First-principles data

HSE06 gives Y4CuTe3 (Cmmm) a magnetization M of 0.00 μ_B/atom. HSE06 predicts that Mg2CdZnS4 (I-42m) has a frequency of the highest optical mode at Γ calculated with the HSE06 hybrid functional, neglecting LO–TO splitting of 343 cm^-1, a maximum IR mode intensity calculated with HSE06 of 841 km/mol per formula unit, a volume-normalized sum of all IR mode intensities calculated with HSE06 of 14.80 km/mol per Å³ and a relative contribution of the most intense peak to the total infrared intensity at the HSE06 level of 31 %.